crystal & case & functional & remark & highest single-atom vibrational wavenumber with all other atoms frozen [cm-1] & single-atom vibrational frequency along the axis of intermediate stiffness with all other atoms frozen [cm-1] & ν̃_E (softest axis, all other atoms fixed) [cm-1] \\
\hline
wurtzite AlN & B$_\text{Al}$-Li$_\text{Al}$ pair, charge -1, C1 symmetry, atom: the defect's B, with 4 N as neighbours & DFT-r2SCAN & further local modes may be missing & 686 & 626 & 544 \\